DFT results

Cd1 Ge1 O6 Te1 [#149] by SevenNet-l3i5 (machine-learned potential) -> single-crystal elastic constant C44 30.63 GPa, Hill-averaged Poisson ratio 0.315, polycrystalline longitudinal elastic wave velocity v_l 5.360 km s⁻¹, v_t (polycrystal) 2.786 km s⁻¹, Debye temperature derived from elastic moduli 399.2 K
ScMn2Ga4 [I4/mmm] by MACE-MPA-0 (machine-learned potential) -> single-crystal elastic constant C44 44.65 GPa, Hill-averaged Poisson ratio 0.215, polycrystalline longitudinal elastic wave velocity v_l 4.815 km s⁻¹, v_t (polycrystal) 2.902 km s⁻¹, Debye temperature derived from elastic moduli 383.9 K
Br2 F4 Pb3 [#164] by SevenNet-l3i5 (machine-learned potential) -> single-crystal elastic constant C44 0.78 GPa, Hill-averaged Poisson ratio 0.312
La4InSnGe4 [P4/m] by PET-OMat-S (machine-learned potential) -> single-crystal elastic constant C44 40.77 GPa, Hill-averaged Poisson ratio 0.299, polycrystalline longitudinal elastic wave velocity v_l 3.705 km s⁻¹, v_t (polycrystal) 1.983 km s⁻¹, Debye temperature derived from elastic moduli 220.9 K
Al1 Ga1 P1 Sb1 [#156] by PBEsol -> single-crystal elastic constant C44 27.47 GPa, Hill-averaged Poisson ratio 0.275, Vickers hardness (empirical model) 4.955 GPa, polycrystalline longitudinal elastic wave velocity v_l 5.003 km s⁻¹, v_t (polycrystal) 2.788 km s⁻¹, Debye temperature derived from elastic moduli 318.1 K
SnPd2Te3Se3 [P3m1] by MACE-MPA-0 (machine-learned potential) -> single-crystal elastic constant C44 10.35 GPa, Hill-averaged Poisson ratio 0.302, polycrystalline longitudinal elastic wave velocity v_l 2.660 km s⁻¹, v_t (polycrystal) 1.417 km s⁻¹, Debye temperature derived from elastic moduli 160.2 K
NbPt [P4/nmm] by SevenNet-l3i5 (machine-learned potential) -> single-crystal elastic constant C44 31.29 GPa, Hill-averaged Poisson ratio 0.443
Ge1 Pb1 Pd5 [#123] by MACE-MPA-0 (machine-learned potential) -> single-crystal elastic constant C44 44.40 GPa, Hill-averaged Poisson ratio 0.351, polycrystalline longitudinal elastic wave velocity v_l 4.011 km s⁻¹, v_t (polycrystal) 1.923 km s⁻¹, Debye temperature derived from elastic moduli 249.9 K
Cl5 Cs3 Mn1 [#140] by PET-OMat-S (machine-learned potential) -> single-crystal elastic constant C44 7.71 GPa, Hill-averaged Poisson ratio 0.281, polycrystalline longitudinal elastic wave velocity v_l 2.406 km s⁻¹, v_t (polycrystal) 1.327 km s⁻¹, Debye temperature derived from elastic moduli 131.9 K
As2 Rb1 Tl1 Zn2 [#164], lattice parameters set to RbTlZn2Sb2 values by PET-OMat-S (machine-learned potential) -> single-crystal elastic constant C44 10.14 GPa, Hill-averaged Poisson ratio 0.105, polycrystalline longitudinal elastic wave velocity v_l 2.498 km s⁻¹, v_t (polycrystal) 1.659 km s⁻¹, Debye temperature derived from elastic moduli 168.8 K
Pd1 Ta1 [#123] by SevenNet-l3i5 (machine-learned potential) -> single-crystal elastic constant C44 66.91 GPa, Hill-averaged Poisson ratio 0.398, polycrystalline longitudinal elastic wave velocity v_l 4.287 km s⁻¹, v_t (polycrystal) 1.767 km s⁻¹, Debye temperature derived from elastic moduli 233.9 K
Fe6 Pd1 Pt1 [#187] by MACE-MPA-0 (machine-learned potential) -> single-crystal elastic constant C44 30.69 GPa, Hill-averaged Poisson ratio 0.390, polycrystalline longitudinal elastic wave velocity v_l 4.309 km s⁻¹, v_t (polycrystal) 1.831 km s⁻¹, Debye temperature derived from elastic moduli 261.4 K